With rVV10, we obtain for GaBrCl<sub>2</sub> (P1) a min. optical phonon freq. at Γ (imag. as negative) of 70.97 cm⁻¹.